Computed values

compound  symmetry  system  method  remark  result
barium zinc oxide (Ba₂ZnO₃)  Immm  +1% uniaxial strain along [100]  GLLB-SC  -  conduction-band effective mass 0.50 m_e
Pt₄RhCu₅ intermetallic  C2/m  -  BEEF-vdW  -  D(E) averaged from about 0.2 eV below to about 0.2 eV above E_F 0.878 states/eV per atom
Mn₂AlGa intermetallic  P4/mmm  -  DFT (LDA)  doubtful: it relaxed to a cell whose proportions differ from the given one's by over 8%  D(E) averaged from about 0.2 eV below to about 0.2 eV above E_F 0.591 states/eV per atom; mean Fermi speed 3.735 10⁵ m/s; degree of spin polarisation around E_F -35.39 %; maximum local spin moment 2.098 μ_B
Ag3Au3In2  C2  +3% biaxial strain in the (001) plane  MACE-MPA-0 (machine-learned potential)  -  E_strain 9.467 meV atom⁻¹; mean in-plane stress (negative in compression) 2.657 GPa